According to HSE06, tetragonal In2 Mg1 N4 Sn1 (I-42m, no. 121) has a θD^el of 437.0 K. At the PBEsol level, rhombohedral B1 In1 P2 (R3m, no. 160) shows a θD^el of 397.5 K. According to PBEsol, Ti2MoCu (P4/mmm) has a θD^el of 355.2 K. According to HSE06, Cs2GaF5 (P4/mmm) has a θD^el of 209.9 K. According to LDA, HgZn3SeTe3 (Pmm2) has a θD^el of 209.2 K. According to HSE06, orthorhombic Cr1 Ta7 (Cmmm, no. 65) has a θD^el of 215.3 K. According to PBEsol, rhombohedral F3 Lu3 S1 Se2 (R32, no. 155) has a θD^el of 311.6 K. According to LDA, rhombohedral Ge1 Pb1 Pt2 Ti2 (R3m, no. 160) has a θD^el of 280.2 K. According to PBEsol, ScNbP2 (R-3m) has a θD^el of 533.0 K. At the PBEsol level, cubic Al1 La1 Mg1 Y1 (F-43m, no. 216) shows a θD^el of 300.9 K. According to PBEsol, IrPt (P4/nmm) has a θD^el of 346.4 K. According to PBEsol, monoclinic La1 Se4 Y1 (C2/m, no. 12) has a θD^el of 190.7 K. At the PBEsol level, Cs2La2SSe3 (P3m1) shows a θD^el of 200.4 K. According to PBEsol, monoclinic Bi2 Ca1 O2 S2 (Cm, no. 8) has a θD^el of 174.7 K. At the PBEsol level, orthorhombic Al3 Bi2 Ga3 P4 (Pmm2, no. 25) shows a θD^el of 315.9 K. At the PBEsol level, orthorhombic As4 Ga1 In4 P1 (Imm2, no. 44) shows a θD^el of 260.1 K. At the PET-OMAD-S (machine-learned potential) level, orthorhombic B1 Ga1 In2 Sb4 (Pmm2, no. 25) shows a θD^el of 220.0 K. According to PBEsol, tetragonal Ag1 Pt2 V1 (P4/mmm, no. 123) has a θD^el of 321.1 K. At the PBEsol level, hexagonal As1 K4 Na2 P1 (P-6m2, no. 187) shows a θD^el of 245.1 K. According to PBEsol, BaGaPO (P3m1) has a θD^el of 301.3 K. According to PBEsol, monoclinic S5 Ta2 (C2/m, no. 12) has a θD^el of 203.6 K. At the PBEsol level, tetragonal Co2 Nb1 Ru1 (P4/mmm, no. 123) shows a θD^el of 520.3 K. According to Stillinger-Weber (force field), tetragonal S1 Se2 Te1 Zn4 (I-42m, no. 121) has a θD^el of 297.4 K. According to HSE06, Ga3AlP2Sb2 (P3m1) has a θD^el of 338.3 K.